Q: What does DFT-PBEsol give for a (110) slab of CsCl-type MgAu (t_film = 6.9 Å)?
A: The surface energy is 0.97 J/m².

Q: What does DFT-r2SCAN give for a (010) slab of lautite (CuAsS) (t_film = 5.7 Å)?
A: The calculated smallest direct gap is 1.109 eV.